Within ωB97M-V/SMD//B3LYP-D4, SiF3–NHCH3 + H3O⁺(aq) (Si–N acid hydrolysis, SiCN cluster model) (3 further explicit waters, etchant at 1 mol/L, associative path) (remark: this method missed its lab check; probably too high, as the hydronium must stay beside the bond) is found to have a G(product complex) − G(separated reactants) at 25 °C of -70.0 kJ/mol. Within ωB97M-V/SMD//B3LYP-D4, the splitting of Si(OH)3-Si(GeH3)3 (a cluster standing in for SiGe) at its Si-Si bond by HF in water (3 further explicit waters, etchant at 1 mol/L, associative path) (remark: this method missed its lab check) is found to have a G(product complex) − G(separated reactants) at 25 °C of -101.9 kJ/mol. Within ωB97M-V/SMD//B3LYP-D4, the aqueous oxidation of the Si-P bond of SiH2(OH)-PH2 (a cluster model of phosphorus-doped silicon) by H2SO5 (3 further explicit waters, etchant at 1 mol/L, its parts already together, multistep oxidation) (remark: this method missed its lab check) is found to have a G(product complex) − G(separated reactants) at 25 °C of -412.9 kJ/mol. Within PBE0-D3(BJ)/SMD//B3LYP-D4, the aqueous cleavage of the Si-Si bond of Si(OH)F-Si on an edge of a ten-atom cage cut from silicon and capped with H, as on a (100) face (a cluster model of silicon) by acid hydrolysis with H3O⁺ (3 further explicit waters, etchant at 1 mol/L, associative path) (remark: this method missed its lab check; probably too high, as the hydronium must stay beside the bond) is found to have a G(product complex) − G(separated reactants) at 25 °C of -33.5 kJ/mol. Within ωB97M-V/C-PCM//B3LYP-D4, aqueous Hf–N bond cleavage by H2O2 (O–O bond intact) in the HfF3-NHHf(OH)3 cluster model of an oxidized hafnium nitride surface (3 further explicit waters, etchant at 1 mol/L, a path on which the metal first binds the new group) (remark: this method missed its lab check; includes the metal's uptake of water; the metal may hold too few waters; forms with a further bridge, which can be much lower, were left out) is found to have a G(product complex) − G(separated reactants) at 25 °C of -306.6 kJ/mol. Within PBE0-D3(BJ)/SMD//B3LYP-D4, Si–O bond cleavage in Si(OSiH3)2(OCH3)-OSiH3 (a cluster model of SiO2) by H3PO4 in aqueous solution (3 further explicit waters, etchant at 1 mol/L, associative path) (remark: this method missed its lab check) is found to have a G(product complex) − G(separated reactants) at 25 °C of 22.6 kJ/mol. Within ωB97M-V/C-PCM//B3LYP-D4, the Si–C bond-breaking reaction of SiF3-CH2Si(OH)3 (a cluster modeling SiC or SiCO) with HF2⁻ in water (3 further explicit waters, etchant at 1 mol/L, associative path) (remark: this method missed its lab check) is found to have a G(product complex) − G(separated reactants) at 25 °C of -141.2 kJ/mol. water attack on B(OH)2–OSi(OH)3 with B–O bond rupture in the aqueous phase (molecular model of borosilicate glass) (2 further explicit waters, in pure water, associative path) was studied in LC-ωPBE-D3(BJ)/SMD//B3LYP-D4 (remark: this method missed its lab check), where its G(product complex) − G(separated reactants) at 25 °C equals 13.1 kJ/mol. the Sn–O bond-breaking reaction with two HF in aqueous etching of SnO2, modeled by the Sn(OH)3-OSn(OH)3 cluster (3 further explicit waters, etchant at 1 mol/L, its parts already together, a path on which the metal first binds the new group) was studied in ωB97M-V/C-PCM//B3LYP-D4 (remark: this method missed its lab check; includes the metal's uptake of water; the metal may hold too few waters; forms with a further bridge, which can be much lower, were left out), where its G(product complex) − G(separated reactants) at 25 °C equals -143.2 kJ/mol. the aqueous SiF3-OSiF3 + HF + H3O⁺ reaction (Si–O cleavage, SiO2 cluster model) (3 further explicit waters, etchant at 1 mol/L, its parts already together, associative path) was studied in PBE0-D3(BJ)/SMD//B3LYP-D4 (remark: this method missed its lab check), where its G(product complex) − G(separated reactants) at 25 °C equals 30.4 kJ/mol. the cleavage of the Si–Ge bond by aqueous F⁻ in the Si(GeH3)(OH)2-GeH3 cluster model of SiGe (2 further explicit waters, etchant at 1 mol/L, associative path) was studied in r2SCAN-D4/SMD//B3LYP-D4 (remark: this method missed its lab check), where its G(product complex) − G(separated reactants) at 25 °C equals -79.6 kJ/mol. the aqueous cleavage of the Si-Sb bond of Si(OH)3-SbH2 (a cluster model of antimony-doped silicon) by water (3 further explicit waters, in pure water, associative path) was studied in r2SCAN-D4/SMD//B3LYP-D4 (remark: this method missed its lab check), where its G(product complex) − G(separated reactants) at 25 °C equals -68.2 kJ/mol.